DFT results

At the DD-PBE0 on HSE06 geometries level, a complex of a Ge-for-Zr substitution and a Si-for-Zr substitution in monoclinic zirconium oxide (charge +1, spin 1/2, about C1 symmetry, nucleus: O with 3 Zr at 2.12 to 2.25 Å and 1 O at 2.14 Å, with the most spin) shows an isotropic ¹⁷O hyperfine coupling a of -73.5 MHz, an axial ¹⁷O hyperfine coupling b (A∥ = a + 2b) of -90.0 MHz, a quadrupole coupling eQVzz/h of ¹⁷O of -8.35 MHz and a net spin on the atom (in its Voronoi cell) of 0.564 electrons.
According to DD-PBE0 on HSE06 geometries, a complex of a Zr-for-Y substitution and the O vacancy in bixbyite yttrium(III) oxide (charge 0, spin 1/2, on the Y site with 6 O at a mean 2.28 Å, about C1 symmetry, nucleus: O with 4 Y at 2.23 to 2.30 Å, 4.28 Å from the atom with the most spin) has an isotropic ¹⁷O hyperfine coupling a of -8.18 MHz, an axial ¹⁷O hyperfine coupling b (A∥ = a + 2b) of -2.64 MHz, a quadrupole coupling eQVzz/h of ¹⁷O of -0.82 MHz and a net spin on the atom (in its Voronoi cell) of 0.044 electrons.
At the PBEsol on HSE06 geometries level, Fe on Ga's site next to Ge on Ga's site in β-Ga2O3 (C2/m) (charge 0, spin 2, on the Ga site with 4 O at a mean 1.84 Å and the Ga site with 6 O at a mean 2.00 Å, about C1 symmetry, nucleus: O with 3 Ga at 1.85 to 2.06 Å and 1 Fe at 2.09 Å, 2.09 Å from the atom with the most spin, mean of 2 alike) shows an isotropic ¹⁷O hyperfine coupling a of -9.27 MHz, an axial ¹⁷O hyperfine coupling b (A∥ = a + 2b) of -2.25 MHz and a net spin on the atom (in its Voronoi cell) of 0.060 electrons.
At the r²SCAN on HSE06 geometries level, C on O's site next to Y on Al's site in alpha-Al2O3 (R-3c) (charge +3, spin 1/2, about C1 symmetry, nucleus: O with 1 C at 1.41 Å, 2 Al at 1.91 to 2.11 Å and 1 Y at 2.39 Å, 1.41 Å from the atom with the most spin) (remark: in a test radical the isotropic part was over 25% off the all-electron value) shows an isotropic ¹⁷O hyperfine coupling a of -14.9 MHz and an axial ¹⁷O hyperfine coupling b (A∥ = a + 2b) of -12.1 MHz.
According to r²SCAN on HSE06 geometries, Mo on Ti's site in rutile TiO2 (P42/mnm) (charge 0, spin 1, about C2h symmetry, nucleus: O with 2 Ti at 1.96 to 2.00 Å and 1 Mo at 1.97 Å, 1.97 Å from the atom with the most spin, mean of 2 alike) (remark: in a test radical the isotropic part was over 25% off the all-electron value) has an isotropic ¹⁷O hyperfine coupling a of 0.35 MHz and an axial ¹⁷O hyperfine coupling b (A∥ = a + 2b) of -3.30 MHz.
At the PBEsol on HSE06 geometries level, a Re-for-Si substitution in alpha-quartz silicon dioxide (charge +1, spin 1, about C2 symmetry, nucleus: O with 1 Si at 1.66 Å and 1 Re at 1.83 Å, 1.83 Å from the atom with the most spin, mean of 2 alike) shows an isotropic ¹⁷O hyperfine coupling a of -3.31 MHz, an axial ¹⁷O hyperfine coupling b (A∥ = a + 2b) of 7.11 MHz, a quadrupole coupling eQVzz/h of ¹⁷O of -5.06 MHz and a net spin on the atom (in its Voronoi cell) of 0.181 electrons.
At the HSE06 hybrid DFT level, In on Hf's site next to Sn on Hf's site in monoclinic HfO2 (P21/c) (charge 0, spin 1/2, about C1 symmetry, nucleus: O with 2 Hf at 2.14 to 2.22 Å and 1 In at 2.22 Å, with the most spin) (remark: a lower, rearranged state exists) shows an isotropic ¹⁷O hyperfine coupling a of -46.2 MHz, an axial ¹⁷O hyperfine coupling b (A∥ = a + 2b) of -124 MHz, a quadrupole coupling eQVzz/h of ¹⁷O of -14.2 MHz, a field-gradient asymmetry η of 0.16, a net spin on the atom (in its Voronoi cell) of 0.837 electrons and a net s spin on the atom (in its PAW sphere) of 0.012 electrons.
At the PBEsol on HSE06 geometries level, N on O's site next to Si on Hf's site in HfSiO4 (I41/amd) (charge -2, spin 1/2, about C1 symmetry, nucleus: O with 1 Si at 1.60 Å and 1 Hf at 2.01 Å, 2.55 Å from the atom with the most spin) shows an isotropic ¹⁷O hyperfine coupling a of -13.7 MHz, an axial ¹⁷O hyperfine coupling b (A∥ = a + 2b) of -3.34 MHz, a quadrupole coupling eQVzz/h of ¹⁷O of -3.15 MHz and a net spin on the atom (in its Voronoi cell) of 0.029 electrons.
At the HSE06 hybrid DFT level, a complex of a F-for-O substitution and an O-on-N antisite in sinoite (disilicon dinitride oxide) (charge +1, spin 1/2, about C1 symmetry, nucleus: O with 2 Si at 1.60 to 1.64 Å, 3.51 Å from the atom with the most spin) (remark: this charge is never the stable one) shows an isotropic ¹⁷O hyperfine coupling a of -2.78 MHz, an axial ¹⁷O hyperfine coupling b (A∥ = a + 2b) of -1.63 MHz, a quadrupole coupling eQVzz/h of ¹⁷O of -5.63 MHz, a field-gradient asymmetry η of 0.10, a net spin on the atom (in its Voronoi cell) of 0.019 electrons and a net p spin on the atom (in its PAW sphere) of 0.006 electrons.
According to HSE06 hybrid DFT, Al on Zr's site next to Ti on Hf's site in HfZrO4 (Pc) (polar orthorhombic phase, Hf and Zr in alternate (001) planes, charge -2, spin 1/2, about C1 symmetry, nucleus: O with 1 Ti at 2.02 Å and 2 Zr at 2.03 to 2.15 Å, 2.02 Å from the atom with the most spin) has an isotropic ¹⁷O hyperfine coupling a of 3.59 MHz, an axial ¹⁷O hyperfine coupling b (A∥ = a + 2b) of -0.91 MHz, a quadrupole coupling eQVzz/h of ¹⁷O of 1.64 MHz, a field-gradient asymmetry η of 0.62, a net spin on the atom (in its Voronoi cell) of 0.003 electrons and a net s spin on the atom (in its PAW sphere) of -0.001 electrons.
According to DD-PBE0 on HSE06 geometries, Mg on C's site next to O on C's site in C (Fd-3m) (charge +1, spin 3/2, about Cs symmetry, nucleus: O with 2 C at 1.42 Å and 1 Mg at 1.72 Å, part of the defect, 2.09 Å from the atom with the most spin) (remark: the ground state is unsure) has an isotropic ¹⁷O hyperfine coupling a of -56.5 MHz, an axial ¹⁷O hyperfine coupling b (A∥ = a + 2b) of -5.17 MHz, a quadrupole coupling eQVzz/h of ¹⁷O of -12.3 MHz and a net spin on the atom (in its Voronoi cell) of 0.102 electrons.
According to DD-PBE0 on HSE06 geometries, Na on Mg's site next to Ti on Mg's site in MgO (Fm-3m) (charge -1, spin 1, about C2v symmetry, nucleus: O with 6 Mg at 2.10 to 2.11 Å, 4.69 Å from the atom with the most spin, mean of 4 alike) has an isotropic ¹⁷O hyperfine coupling a of -0.33 MHz, an axial ¹⁷O hyperfine coupling b (A∥ = a + 2b) of -0.13 MHz, a quadrupole coupling eQVzz/h of ¹⁷O of 0.05 MHz and a net spin on the atom (in its Voronoi cell) of 0.001 electrons.
At the HSE06 hybrid DFT level, Sc on La's site in hexagonal La2O3 (P-3m1) (charge +1, spin 1/2, about Cs symmetry, nucleus: O with 4 La at 2.38 to 2.46 Å, 3.0 Å from the atom with the most spin, mean of 2 alike) shows an isotropic ¹⁷O hyperfine coupling a of -2.32 MHz, an axial ¹⁷O hyperfine coupling b (A∥ = a + 2b) of -3.69 MHz, a quadrupole coupling eQVzz/h of ¹⁷O of -0.70 MHz, a field-gradient asymmetry η of 0.27, a net spin on the atom (in its Voronoi cell) of 0.019 electrons and a net p spin on the atom (in its PAW sphere) of 0.018 electrons.
According to HSE06 hybrid DFT, a Cr-for-Sn substitution in tetragonal rutile stannic oxide (charge -1, spin 3/2, about D2h symmetry, nucleus: O with 1 Cr at 2.02 Å and 2 Sn at 2.03 to 2.04 Å, 2.02 Å from the atom with the most spin, mean of 4 alike) has an isotropic ¹⁷O hyperfine coupling a of 3.25 MHz, an axial ¹⁷O hyperfine coupling b (A∥ = a + 2b) of -1.19 MHz, a quadrupole coupling eQVzz/h of ¹⁷O of 6.27 MHz, a field-gradient asymmetry η of 0.38, a net spin on the atom (in its Voronoi cell) of 0.014 electrons and a net s spin on the atom (in its PAW sphere) of -0.001 electrons.
At the PBEsol on HSE06 geometries level, Ga on Ge's site next to Si on Ge's site in rutile GeO2 (P42/mnm) (charge +1, spin 1, about Cs symmetry, nucleus: O with 3 Ge at 1.89 to 1.90 Å, 2.64 Å from the atom with the most spin, mean of 2 alike) (remark: not a gapped ground state in this method) shows an isotropic ¹⁷O hyperfine coupling a of -1.20 MHz, an axial ¹⁷O hyperfine coupling b (A∥ = a + 2b) of -3.77 MHz, a quadrupole coupling eQVzz/h of ¹⁷O of 6.95 MHz and a net spin on the atom (in its Voronoi cell) of 0.046 electrons.